Calculations on the (10-10) facet of hexagonal Nb2PtAl3 (space group P63/mmc, #194) (9.0 Å film) with r2SCAN yield an average nearest-neighbor distance of 2.611 Å, a film thickness measured between the outermost atomic centers of 7.748 Å and a min. internuclear distance of 2.427 Å.
Calculations on Sr5Bi2O2 (space group P4/mmm) with PBEsol yield an incompressibility of 46 GPa.
With TM, we obtain for the (10-10) facet of hexagonal Sc2TiB6 (space group P6/mmm, #191) (9.3 Å film) a density of electronic states g(E) within roughly 0.2 eV on either side of the Fermi level of 0.305 states/eV per atom.
With EV93, we obtain for a Mn-for-Fe substitution in monoclinic SrLaFeSnO6 (space group Pc, #7) (1 in 4) (remark: not the ground state; doubtful: the moment doesn't fit the electron count, so bands are partly filled on this k-mesh) a calculated largest eigenvalue gap in the neighborhood of the Fermi level of 0.498 eV and a calculated E_LUMO − E_HOMO of 0.000 eV.
Calculations on the (100) facet of tetragonal CaRh2Ge2 (space group P4/nmm, #129) (8.4 Å film) with HSE06 (remark: doubtful: it includes the strain energy of another functional's geometry) yield a surface energy of 1.2 J/m2.
With r2SCAN, we obtain for the neutral Ag vacancy (next to 6 Ag and 6 Pd) in orthorhombic Pd7Ag5 (space group Pmm2, #25) (36-atom cell, Pd-rich) a formation energy of 1.1 eV.
With r2SCAN, we obtain for an Ag-for-Ni substitution in tetragonal VNi (space group P4/nmm, #129) (1 in 16) a substitution energy E_sub of 1.7 eV.
With PBEsol, we obtain for Cu substituting for In in AgInSe2 (space group R-3m) (1 in 7) a substitution energy E_sub of 1.5 eV.